Q: What does DFT (r2SCAN) give for orthorhombic Au2In2Sn (Cmcm, No. 63)?
A: The orbital-resolved DOS at E_F for Au 5d (eV⁻¹ per Au atom) is 0.079, the orbital-resolved DOS at E_F for In 5s (eV⁻¹ per In atom) is 0.085, the orbital-resolved DOS at E_F for In 5p (eV⁻¹ per In atom) is 0.31, the orbital-resolved DOS at E_F for Sn 5s (eV⁻¹ per Sn atom) is 0.072 and the orbital-resolved DOS at E_F for Sn 5p (eV⁻¹ per Sn atom) is 0.47.

Task: estimate the DFT (r2SCAN) result for tetragonal Ta2Rh2Au (P4/mbm, No. 127).
Answer: orbital-resolved DOS at E_F for Ta 5d (eV⁻¹ per Ta atom) 1.00, orbital-resolved DOS at E_F for Rh 4d (eV⁻¹ per Rh atom) 0.40 and orbital-resolved DOS at E_F for Au 5d (eV⁻¹ per Au atom) 0.19

Q: What does DFT (r2SCAN) give for monoclinic CoNi2Bi2S2 (C2/m, No. 12)?
A: The orbital-resolved DOS at E_F for Co 3d (eV⁻¹ per Co atom) is 0.59, the orbital-resolved DOS at E_F for Ni 3d (eV⁻¹ per Ni atom) is 0.23, the orbital-resolved DOS at E_F for Bi 6s (eV⁻¹ per Bi atom) is 0.016, the orbital-resolved DOS at E_F for Bi 6p (eV⁻¹ per Bi atom) is 0.28 and the orbital-resolved DOS at E_F for S 3p (eV⁻¹ per S atom) is 0.14.

Task: estimate the DFT (r2SCAN) result for SrCu2Zn5 (Immm).
Answer: orbital-resolved DOS at E_F for Sr 4d (eV⁻¹ per Sr atom) 0.84, orbital-resolved DOS at E_F for Cu 3d (eV⁻¹ per Cu atom) 0.073 and orbital-resolved DOS at E_F for Zn 3d (eV⁻¹ per Zn atom) 0.007

Q: What does DFT (r2SCAN) give for monoclinic SrAu2Sn3 (C2/m, No. 12)?
A: The orbital-resolved DOS at E_F for Sr 4d (eV⁻¹ per Sr atom) is 0.31, the orbital-resolved DOS at E_F for Au 5d (eV⁻¹ per Au atom) is 0.072, the orbital-resolved DOS at E_F for Sn 5s (eV⁻¹ per Sn atom) is 0.047 and the orbital-resolved DOS at E_F for Sn 5p (eV⁻¹ per Sn atom) is 0.38.

Task: estimate the DFT (r2SCAN) result for hexagonal Zr6AgSb2 (P-62m, No. 189).
Answer: orbital-resolved DOS at E_F for Zr 4d (eV⁻¹ per Zr atom) 0.98, orbital-resolved DOS at E_F for Ag 4d (eV⁻¹ per Ag atom) 0.13, orbital-resolved DOS at E_F for Sb 5s (eV⁻¹ per Sb atom) 0.007 and orbital-resolved DOS at E_F for Sb 5p (eV⁻¹ per Sb atom) 0.090

Task: estimate the DFT (r2SCAN) result for Hf2CuAl (P4/mmm).
Answer: orbital-resolved DOS at E_F for Hf 5d (eV⁻¹ per Hf atom) 0.97, orbital-resolved DOS at E_F for Cu 3d (eV⁻¹ per Cu atom) 0.11 and orbital-resolved DOS at E_F for Al 3p (eV⁻¹ per Al atom) 0.16

Q: What does DFT (r2SCAN) give for hexagonal Co13Rh3 (P-6m2, No. 187)?
A: The orbital-resolved DOS at E_F for Co 3d (eV⁻¹ per Co atom) is 0.65 and the orbital-resolved DOS at E_F for Rh 4d (eV⁻¹ per Rh atom) is 0.40.

Task: estimate the DFT (r2SCAN) result for Sr2PdGe (Amm2).
Answer: orbital-resolved DOS at E_F for Sr 4d (eV⁻¹ per Sr atom) 0.44, orbital-resolved DOS at E_F for Pd 4d (eV⁻¹ per Pd atom) 0.22, orbital-resolved DOS at E_F for Ge 4s (eV⁻¹ per Ge atom) 0.008 and orbital-resolved DOS at E_F for Ge 4p (eV⁻¹ per Ge atom) 0.60

Task: estimate the DFT (r2SCAN) result for antiperovskite Lu3InN (Pm-3m).
Answer: orbital-resolved DOS at E_F for Lu 5d (eV⁻¹ per Lu atom) 0.58, orbital-resolved DOS at E_F for Lu 4f (eV⁻¹ per Lu atom) 0.002, orbital-resolved DOS at E_F for In 5s (eV⁻¹ per In atom) 0.001, orbital-resolved DOS at E_F for In 5p (eV⁻¹ per In atom) 0.011 and orbital-resolved DOS at E_F for N 2p (eV⁻¹ per N atom) 0.030

Task: estimate the DFT (r2SCAN) result for orthorhombic Ba2Pd5Pt5 (Pmmm, No. 47).
Answer: orbital-resolved DOS at E_F for Ba 5d (eV⁻¹ per Ba atom) 0.12, orbital-resolved DOS at E_F for Pd 4d (eV⁻¹ per Pd atom) 0.61 and orbital-resolved DOS at E_F for Pt 5d (eV⁻¹ per Pt atom) 0.75

Task: estimate the DFT (r2SCAN) result for tetragonal ordered La3Ga0.5Al0.5 (I4/mmm, No. 139).
Answer: orbital-resolved DOS at E_F for La 5d (eV⁻¹ per La atom) 0.77, orbital-resolved DOS at E_F for La 4f (eV⁻¹ per La atom) 0.13, orbital-resolved DOS at E_F for Ga 4s (eV⁻¹ per Ga atom) 0.036, orbital-resolved DOS at E_F for Ga 4p (eV⁻¹ per Ga atom) 0.69 and orbital-resolved DOS at E_F for Al 3p (eV⁻¹ per Al atom) 0.68

Task: estimate the DFT (r2SCAN) result for W2As3 (P21/m).
Answer: orbital-resolved DOS at E_F for W 5d (eV⁻¹ per W atom) 0.60, orbital-resolved DOS at E_F for As 4s (eV⁻¹ per As atom) 0.013 and orbital-resolved DOS at E_F for As 4p (eV⁻¹ per As atom) 0.16

Task: estimate the DFT (r2SCAN) result for tetragonal Sr2Pd4ZnGe3 (P-4m2, No. 115).
Answer: orbital-resolved DOS at E_F for Sr 4d (eV⁻¹ per Sr atom) 0.48, orbital-resolved DOS at E_F for Pd 4d (eV⁻¹ per Pd atom) 0.30, orbital-resolved DOS at E_F for Zn 3d (eV⁻¹ per Zn atom) 0.009, orbital-resolved DOS at E_F for Ge 4s (eV⁻¹ per Ge atom) 0.050 and orbital-resolved DOS at E_F for Ge 4p (eV⁻¹ per Ge atom) 0.72

Q: What does r2SCAN+rVV10 give for monoclinic Ni2PtTe6 (C2/m, No. 12)?
A: The orbital-resolved DOS at E_F for Ni 3d (eV⁻¹ per Ni atom) is 0.61, the orbital-resolved DOS at E_F for Pt 5d (eV⁻¹ per Pt atom) is 0.23, the orbital-resolved DOS at E_F for Te 5s (eV⁻¹ per Te atom) is 0.028 and the orbital-resolved DOS at E_F for Te 5p (eV⁻¹ per Te atom) is 0.40.

Q: What does DFT (r2SCAN) give for monoclinic CaMn3Al9 (C2/m, No. 12)?
A: The orbital-resolved DOS at E_F for Ca 3d (eV⁻¹ per Ca atom) is 0.29, the orbital-resolved DOS at E_F for Mn 3d (eV⁻¹ per Mn atom) is 0.67 and the orbital-resolved DOS at E_F for Al 3p (eV⁻¹ per Al atom) is 0.21.